Computed values

Within HSE06, the point defect Ni_Ti in D019 Ti3Al (1 of 18 replaced) (remark: doubtful: it includes the strain energy of another functional's geometry) is found to have a substitution energy E_sub of 0.57 eV.
The (100) surface of BaNi2Ga2 (space group I4/mmm) (10.4 Å film) was studied in HSE06, where its calculated energy gap equals 0.00 eV.
Within LDA, the point defect Te_S in Rb2Zn3S4 (space group Ibam) (1 of 16 replaced) is found to have a calculated widest DOS gap near the Fermi level EF of 2.192 eV and a calculated energy separation between the highest filled and lowest empty states of 2.192 eV.
Within SevenNet-l3i5+D3(BJ) (machine-learned potential), the (101) Zr2TiO6 surface (space group P42/mnm) (film 8.5 angstroms in thickness) is found to have a surface energy per unit area of 1.21 J m-2.
Within PBEsol+SOC, the (111) L12 Pt3In surface (film 9.2 angstroms in thickness) (remark: doubtful: it includes the strain energy of another functional's geometry) is found to have a surface energy per unit area of 1.57 J m-2.
The (110) surface of Mg2AuAg (space group Fm-3m) (6.9 Å film) was studied in r2SCAN (remark: doubtful), where its electronic DOS in a window of about ±0.2 eV centered on the Fermi energy equals 0.380 states/eV per atom.
Within HSE06, Cd2SePo (space group I-42d) is found to have a formation enthalpy of -0.58 eV/atom.
Within vdW-DF2, the (010) double perovskite Ca2FeReO6 surface (film 11.1 angstroms in thickness) (remark: doubtful) is found to have an electronic DOS in a window of about ±0.2 eV centered on the Fermi energy of 0.290 states/eV per atom, a spin polarization ratio near the Fermi energy of -73.10 % and a maximum local spin moment of 3.356 Bohr magnetons.